Computed values

With PBEsol ΔSCF on r²SCAN+rVV10 geometries, we obtain for a surface Ir atom (bonded to O and 9 Ir, and to Cl of the adsorbate; 1.2 Å below the adsorbate-free surface's top heavy atom; one of 3 alike) beside reacted ClF3 (split into Cl (on Ir) and 3 × F (on Ir)) on O-covered Ir(111) (0.25 ML, fcc sites, 2×2) (at a coverage of 0.98/nm²) (remark: its lab check passed, but had no case like this; other products may be lower) a BE(Ir 4f7/2) relative to the Fermi edge with single-line experimental calibration of 60.81 eV and an iridium 4f7/2 core-electron binding energy shift (ΔCEBE) from the same level in the substrate of 0.00 eV.